Sn$_3$SSe$_5$, neutral tin vacancy (next to 6 Se) in a sheet, cell size N$_{atoms}$ = 27 | PBE (remark: doubtful) | net magnetic moment of the simulation cell (spin only) 0.461 Bohr magnetons | largest single-site spin moment (m$_{max}$) 0.120 Bohr magnetons
In5AlAs6 in P3m1, neutral As vacancy (site 3 of 6), 36-atom cell | PBE (remark: doubtful) | net magnetic moment of the simulation cell (spin only) 0.941 Bohr magnetons
rhombohedral ordered Mg$_{0.5}$Zn$_{0.5}$Se in R3m, antimony on the magnesium site, 1-in-7 replacement | PBE | net magnetic moment of the simulation cell (spin only) 0.924 Bohr magnetons | largest single-site spin moment (m$_{max}$) 0.206 Bohr magnetons
Al6C3N2 in R-3m, O substituting for C (4-fold site), 16.7% O | PBE | net magnetic moment of the simulation cell (spin only) 0.037 Bohr magnetons | largest single-site spin moment (m$_{max}$) 0.013 Bohr magnetons
rhombohedral VS$_2$O$_8$ in R3, nitrogen on the oxygen site (site 8 of 8), 1-in-24 replacement | r2SCAN+D3(BJ) | net magnetic moment of the simulation cell (spin only) 2 Bohr magnetons | largest single-site spin moment (m$_{max}$) 0.829 Bohr magnetons
rhombohedral ordered In$_{0.5}$Al$_{0.5}$Sb in R3m, neutral antimony vacancy (next to 3 Al and 1 In), cell size N$_{atoms}$ = 28 | PBEsol (remark: doubtful: the moment doesn't fit the electron count, so bands are partly filled on this k-mesh) | net magnetic moment of the simulation cell (spin only) 0.739 Bohr magnetons | largest single-site spin moment (m$_{max}$) 0.093 Bohr magnetons
hexagonal AlBNP in P$\bar{6}$m2, neutral phosphorus vacancy, cell size N$_{atoms}$ = 48 | RPBE | net magnetic moment of the simulation cell (spin only) 0.923 Bohr magnetons | largest single-site spin moment (m$_{max}$) 0.141 Bohr magnetons
rhombohedral SrAl$_2$B$_2$O$_7$ in R32, neutral aluminum vacancy, cell size N$_{atoms}$ = 36 | revTPSS | net magnetic moment of the simulation cell (spin only) 3 Bohr magnetons | largest single-site spin moment (m$_{max}$) 0.851 Bohr magnetons
trigonal HfSnS$_4$ in P3m1, antimony on the tin site, 25% Sb substitution | PBE0 (remark: doubtful) | net magnetic moment of the simulation cell (spin only) 0.500 Bohr magnetons | largest single-site spin moment (m$_{max}$) 0.084 Bohr magnetons
rhombohedral ordered In$_{0.5}$AlGa$_{0.5}$O$_3$ in R3, magnesium on the indium site, 1-in-4 replacement | PBE (remark: doubtful: the moment doesn't fit the electron count, so bands are partly filled on this k-mesh) | net magnetic moment of the simulation cell (spin only) 0.552 Bohr magnetons | largest single-site spin moment (m$_{max}$) 0.041 Bohr magnetons
tetragonal SnS$_2$ (stannic sulfide) in I4$_1$/amd, arsenic on the sulfur site, 1-in-16 replacement | LDA (remark: doubtful) | net magnetic moment of the simulation cell (spin only) 0.322 Bohr magnetons | largest single-site spin moment (m$_{max}$) 0.145 Bohr magnetons
hexagonal LaCl3 in P63/m, neutral La vacancy, 24-atom cell | PBE | net magnetic moment of the simulation cell (spin only) 3 Bohr magnetons | largest single-site spin moment (m$_{max}$) 0.367 Bohr magnetons
trigonal WSSe in P3m1, antimony on the selenium site (site 2 of 4), 1-in-12 replacement | optB88-vdW (remark: doubtful: the moment doesn't fit the electron count, so bands are partly filled on this k-mesh) | net magnetic moment of the simulation cell (spin only) 0.727 Bohr magnetons | largest single-site spin moment (m$_{max}$) 0.092 Bohr magnetons
Sn₂RbAsBr₂ in P6̄m2, substitutional Se on the Br site (Se_Br), on 1 of 8 sublattice sites | SCAN (remark: doubtful: the moment doesn't fit the electron count, so bands are partly filled on this k-mesh) | net magnetic moment of the simulation cell (spin only) 0.584 Bohr magnetons | largest single-site spin moment (m$_{max}$) 0.058 Bohr magnetons
rhombohedral ordered Cd$_{0.5}$Zn$_{0.5}$Se in R3m, gold on the cadmium site, 1-in-7 replacement | r2SCAN (remark: doubtful: the moment doesn't fit the electron count, so bands are partly filled on this k-mesh) | net magnetic moment of the simulation cell (spin only) 0.888 Bohr magnetons | largest single-site spin moment (m$_{max}$) 0.189 Bohr magnetons
orthorhombic ordered Ge$_{0.25}$Sn$_{0.75}$O$_2$ in Immm, nitrogen on the oxygen site (site 3 of 3), 1-in-16 replacement | PBE+D3 | net magnetic moment of the simulation cell (spin only) 1 Bohr magnetons | largest single-site spin moment (m$_{max}$) 0.859 Bohr magnetons